First-principles data

Task: estimate the hybrid DFT (HSE06) result for the Al–Al complex (Al<sub>Si</sub>–Al<sub>Si</sub>) in Si<sub>2</sub>N<sub>2</sub>O (Cmc2<sub>1</sub>) (charge 0, spin 1, about C1 symmetry, nucleus: Si with 1 O at 1.61 Å and 3 N at 1.67 to 1.77 Å, 3.38 Å from the atom with the most spin) (remark: the isotropic part lacks core polarization).
Answer: Si-29 contact hyperfine constant 13.8 MHz and axial component b of the ²⁹Si hyperfine tensor (A∥ = a + 2b) 0.31 MHz

Task: estimate the PBEsol on HSE06 geometries result for the Mg–P complex (Mg<sub>Si</sub>–P<sub>Si</sub>) in 4H-SiC (4H polytype, charge 0, spin 1/2, on the quasi-cubic site of Si and the quasi-cubic site of Si, about C1 symmetry, nucleus: Si with 4 C at 1.87 to 1.89 Å, 1.87 Å from the atom with the most spin) (remark: the isotropic part lacks core polarization).
Answer: Si-29 contact hyperfine constant 15.8 MHz and axial component b of the ²⁹Si hyperfine tensor (A∥ = a + 2b) 0.08 MHz

Task: estimate the r²SCAN on HSE06 geometries result for the Au–Li complex (Au<sub>Si</sub>–Li<sub>i</sub>) in c-Si (charge -1, spin 1/2, about C1 symmetry, nucleus: Si with 4 Si at 2.36 to 2.37 Å, 3.86 Å from the atom with the most spin) (remark: the isotropic part lacks core polarization).
Answer: Si-29 contact hyperfine constant -28.0 MHz and axial component b of the ²⁹Si hyperfine tensor (A∥ = a + 2b) -4.05 MHz

Q: What does hybrid DFT (HSE06) give for the Si–Si complex (Si<sub>Hf</sub>–Si<sub>Hf</sub>) in hafnon (HfSiO<sub>4</sub>) (charge -1, spin 1/2, about C1 symmetry, nucleus: Si with 4 O at 1.60 to 1.68 Å, part of the defect, 2.89 Å from the atom with the most spin) (remark: this charge is never the stable one; the isotropic part lacks core polarization)?
A: The Si-29 contact hyperfine constant is 7.09 MHz and the axial component b of the ²⁹Si hyperfine tensor (A∥ = a + 2b) is -1.81 MHz.

Q: What does r²SCAN on HSE06 geometries give for interstitial Rh in β-Si3N4 (P63/m) (charge +2, spin 1/2, about Ci symmetry, nucleus: Si with 4 N at 1.70 to 1.78 Å, 2.84 Å from the atom with the most spin, mean of 2 alike) (remark: the isotropic part lacks core polarization)?
A: The Si-29 contact hyperfine constant is 3.44 MHz and the axial component b of the ²⁹Si hyperfine tensor (A∥ = a + 2b) is -0.58 MHz.

Task: estimate the hybrid DFT (HSE06) result for the La–Si complex (La<sub>Al</sub>–Si<sub>Al</sub>) in α-Al<sub>2</sub>O<sub>3</sub> (R-3c) (charge 0, spin 1/2, about C1 symmetry, nucleus: Si with 3 O at 1.69 to 1.72 Å, part of the defect and with the most spin) (remark: this charge is never the stable one; the isotropic part lacks core polarization).
Answer: Si-29 contact hyperfine constant -2142 MHz and axial component b of the ²⁹Si hyperfine tensor (A∥ = a + 2b) -50.2 MHz

Q: What does hybrid DFT (HSE06) give for N on O's site next to interstitial Li in alpha-quartz SiO2 (P3221) (charge +1, spin 1/2, about C1 symmetry, nucleus: Si with 3 O at 1.59 to 1.64 Å, 1 N at 1.72 Å and 1 Li at 2.58 Å, 1.72 Å from the atom with the most spin) (remark: the isotropic part lacks core polarization)?
A: The Si-29 contact hyperfine constant is 35.6 MHz and the axial component b of the ²⁹Si hyperfine tensor (A∥ = a + 2b) is -0.64 MHz.

Task: estimate the r²SCAN on HSE06 geometries result for Re on Si's site in zinc-blende SiGe (F-43m) (an ordered alloy, charge 0, spin 1/2, about D2d symmetry, nucleus: Si with 4 Ge at 2.40 to 2.41 Å, 3.94 Å from the atom with the most spin, mean of 4 alike) (remark: the isotropic part lacks core polarization).
Answer: Si-29 contact hyperfine constant 9.54 MHz and axial component b of the ²⁹Si hyperfine tensor (A∥ = a + 2b) 0.37 MHz